Simulation summary

## orthorhombic ordered Hf₀.₅Zr₀.₅O₂ in Pban
PET-OMAD-S (machine-learned potential) results
volume per atom: 11.0 A^3/atom